Calculated properties

## LaAg3Sb2 [P2/c]
r2SCAN+rVV10 results
density ρ: 8.33 g/cm³
energy above the lowest-energy combination of other phases: 72 meV per atom
atomisation energy per atom: 3.72 eV per atom

## pentavanadium trisilicide [I4/mcm]
r²SCAN results
density ρ: 5.48 g/cm³
energy above the lowest-energy combination of other phases: -74 meV per atom
atomisation energy per atom: 5.29 eV per atom
D(E_F): 0.58 per eV per atom
observed: density = 5.27 g/cm³

## alpha-AgCuPO4
r2SCAN+rVV10 results
density ρ: 5.50 g/cm³
atomisation energy per atom: 4.69 eV per atom

## ZnCoO2 [P3m1]
r2SCAN+U results
density ρ: 5.46 g/cm³
energy above the lowest-energy combination of other phases: 5 meV per atom

## Cs3PrN2 [Ibam]
r²SCAN results
density ρ: 5.25 g/cm³
energy above the lowest-energy combination of other phases: 430 meV per atom
D(E_F): 0.04 per eV per atom

## MnFeO2(OH) [I41/a]
r2SCAN+U+rVV10 results
density ρ: 4.41 g/cm³
energy above the lowest-energy combination of other phases: 64 meV per atom

## Sn3O5Te [P21]
r2SCAN+rVV10 results
density ρ: 6.47 g/cm³
energy above the lowest-energy combination of other phases: 33 meV per atom
atomisation energy per atom: 4.64 eV per atom
D(E_F): 0.02 per eV per atom

## RbBaAs [F-43m]
r²SCAN results
density ρ: 3.93 g/cm³
energy above the lowest-energy combination of other phases: 84 meV per atom
atomisation energy per atom: 2.78 eV per atom

## Y2SnSe4 [R-3m]
r2SCAN+rVV10 results
density ρ: 5.16 g/cm³
energy above the lowest-energy combination of other phases: 96 meV per atom
atomisation energy per atom: 4.89 eV per atom

## SiBI7 [R3]
r²SCAN results
density ρ: 3.73 g/cm³
energy above the lowest-energy combination of other phases: 8 meV per atom
atomisation energy per atom: 2.46 eV per atom

## Mn2PdBi2 [C2/m]
r2SCAN+rVV10 results
density ρ: 9.94 g/cm³
energy above the lowest-energy combination of other phases: 273 meV per atom
atomisation energy per atom: 3.26 eV per atom
D(E_F): 0.57 per eV per atom

## RuSF2 [P21]
r2SCAN+rVV10 results
density ρ: 5.04 g/cm³
energy above the lowest-energy combination of other phases: 117 meV per atom
atomisation energy per atom: 4.26 eV per atom
D(E_F): 0.09 per eV per atom